Calculated properties

LDA predicts that ScGe2SbTe5 (P3m1) (+0.75% biaxial strain in the (0001) plane) has a direction-averaged hole mass mh (harmonic mean) of 0.140 m0.
PBE predicts that Sc4YAlN6 (C2/m) (remark: doubtful: the gap is so narrow that the bands may be inverted) has a direction-averaged hole mass mh (harmonic mean) of 0.388 m0.
r²SCAN+rVV10 predicts that Al2Ga3N5 (R3m, #160) (ε_biax = +1.5% in the (0001) plane, all other strains zero) has a direction-averaged hole mass mh (harmonic mean) of 0.558 m0.
PBEsol gives Ge3Sn3N8 (R-3m, #166) (biaxial ε∥ = -1%, (11-20) plane) a direction-averaged hole mass mh (harmonic mean) of 0.681 m0, an E(ε) − E(0) of 3.512 meV/atom and a mean biaxial stress (tension positive) of -4.644 GPa.
PBE gives SnTiBa2O6 (P4/mmm, #123) (biaxial ε∥ = -1.6%, (100) plane) (remark: doubtful) a direction-averaged hole mass mh (harmonic mean) of 1.186 m0.
PBEsol+D3(BJ) gives a 2D form of InS (indium monosulfide) (uniaxial strain εyy = -0.8%, y in-plane and ⊥ shortest lattice vector) (remark: doubtful) a direction-averaged hole mass mh (harmonic mean) of 3.329 m0.
GLLB-SC predicts that Zn3CdF8 (C2/m, #12) (remark: doubtful) has a direction-averaged hole mass mh (harmonic mean) of 2.887 m0.
PBEsol gives wadsleyite (magnesium orthosilicate) (Imma, #74) (+1% [001] uniaxial strain) (remark: doubtful) a direction-averaged hole mass mh (harmonic mean) of 2.304 m0.